At the GGA-PBEsol level, Bi1 La1 O12 Ta2 Y2 (P2/c, #13) shows a net spin moment of 0.00 μB/atom.

At the r2SCAN+rVV10 level, I4/mmm La2BiO2(101) on P-4m2 Ga2AsP(001) [zincblende (100)] (remark: this method failed a lab check: work of separation) shows an ideal work of separation of 0.991 J m⁻².

At the r2SCAN+rVV10 level, a rhombohedral Al2O3(0001)/rhombohedral KHoS2(0001) stack shows an ideal work of separation of 0.834 J m⁻², a minimum interfacial distance of 2.39 Å and an interfacial dipole shift of 3.29 eV.

According to r²SCAN, Ti4Ta9V5Ge6C12 (P3m1) has a mass per unit volume of 9.93 g/cc, an E_hull (compound itself excluded from the hull) of 23 meV atom⁻¹, an atomization energy per atom of 7.01 eV per atom and a density of states at the Fermi level of 0.46 per eV per atom.

According to r2SCAN+rVV10, a trigonal HfTe2(0001)/cubic AlAs(111)A stack, fit 2 (remark: this method failed a lab check: work of separation) has an ideal work of separation of 0.508 J m⁻².

At the r2SCAN+rVV10 level, ordered InBr0.5Cl0.5 (Amm2, #38) shows a ΔHf of -0.86 eV per atom.

According to r2SCAN+rVV10 with HSE06 band edges, a hexagonal Ti(0001) contact to scheelite CaWO4(112), fit 3 (remark: this method failed a lab check: a barrier's change between two metals on one substrate) has a Schottky barrier to the conduction band of 0.779 eV and a Schottky barrier to the valence band of 4.80 eV.

According to r2SCAN+rVV10, Pm-3m TbHg(100) on Fm-3m CaS(100) has a minimum interfacial distance of 2.83 Å and an interfacial dipole shift of 1.16 eV.